DFT results

crystal & space group & system & theory & remark & result \\
\hline
Ti5SiMo2Ru4 & I4/mmm & - & PBEsol & - & enthalpy of formation -0.57 eV/atom \\
B27 TiSi & - & under biaxial strain of +0.5% in the (001) plane & PBEsol & without LO-TO splitting & highest-frequency Γ mode without LO–TO splitting 457 1/cm \\